Computed values

Within DFT-PBE, the beta-zinc diphosphide(001) surface in P2<sub>1</sub>/c, No. 14 (d<sub>slab</sub> = 11.2 Å) is found to have a conduction band minimum below the vacuum level of 4.80 eV.
Within DFT-PBEsol, a neutral Li vacancy defect (VLi) (6-fold site) in Li<sub>4</sub>AgF<sub>5</sub> in C2/m, No. 12 (30-atom host supercell, chemical potentials taken from the elemental phases) is found to have an E<sub>f</sub> of 4.87 eV.
Within PW91, Cd substituting for Ag (CdAg) in Pt<sub>2</sub>ZnAg in P4/mmm, No. 123 (sublattice concentration 1/8) is found to have a D(E) averaged from about 0.4 eV below to about 0.4 eV above E<sub>F</sub> of 0.403 states/eV per atom.
Within SevenNet-0 (machine-learned potential), a neutral Ni-on-Si antisite defect (NiSi) (next to 2 Ir, 2 Ni and 6 Si) in Ir<sub>2</sub>NiSi<sub>6</sub> in C2/m, No. 12 (36-atom host supercell, chemical potentials taken from the elemental phases) is found to have an E<sub>f</sub> of -0.68 eV.
Within HSEsol, the (11-20) surface of Ga2BSbAs2 in P3m1 (9.7 Å film) is found to have a conduction band minimum below the vacuum level of 4.09 eV.
Within PBE+D3, the In<sub>3</sub>As<sub>2</sub>Sb(11-20) surface in P3m1, No. 156 (d<sub>slab</sub> = 6.6 Å) is found to have an E<sub>vac</sub> − E<sub>VBM</sub> of 4.70 eV.
Within DFT-PBEsol, the Ta<sub>2</sub>NbC<sub>3</sub>(001) surface in I4/mmm, No. 139 (d<sub>slab</sub> = 20.0 Å) is found to have a work function Φ of 3.85 eV.
Within DFT-PBE, the hexagonal ferrous telluride(10-10) surface (d<sub>slab</sub> = 14.3 Å) is found to have a magnetization M of 1.02 Bohr magnetons per atom.
As substituting for Si (site 3 of 5) in W4GeSi7 in Amm2 (1 in 14) was studied in DFT-PBE, where its unit-cell parameter a equals 3.256 Å, its unit cell dimension b equals 6.515 Å, its unit cell dimension c equals 15.91 Å, its mean dopant–neighbour distance over the 10 closest atoms equals 2.693 Å and its relative variation of the volume per atom equals 1.041 %.
Neutral interstitial Se (Se<sub>i</sub>) in defect chalcopyrite zinc indium selenide (35-atom host supercell, chemical potentials taken from the elemental phases) was studied in SevenNet-0 (machine-learned potential), where its E<sub>f</sub> equals 1.02 eV.
A sheet of SnF4 in I4/mmm (1 layer) was studied in PBE+D3(BJ), where its conduction band minimum below the vacuum level equals 6.77 eV.
ZnCd<sub>3</sub>Te<sub>4</sub> in P-43m, No. 215 was studied in DFT-PBEsol (remark: doubtful), where its static k value equals 12.4.
A free-standing 2D crystal of Mo<sub>3</sub>WP<sub>4</sub>Br<sub>4</sub> was studied in PW91 (remark: doubtful: it includes the strain energy of another functional's geometry), where its mixing enthalpy ΔH<sub>mix</sub> with respect to MoPBr and WPBr in the same 2D structure equals -2.681 meV per atom.
Within DFT-PBE, the SnGe<sub>3</sub>(11-20) surface in R3m, No. 160 (slab thickness 8.5 Å, H-passivated) is found to have a conduction band minimum below the vacuum level of 3.86 eV.
Within WC, GaAl<sub>3</sub>Sb<sub>3</sub>As in Pm, No. 6 is found to have an electron effective mass m* of 0.14 m_e.
Na<sub>3</sub>LiS<sub>4</sub> in P-6m2, No. 187 was studied in DFT-PBEsol, where its atomic volume equals 20.5 Å^3/atom.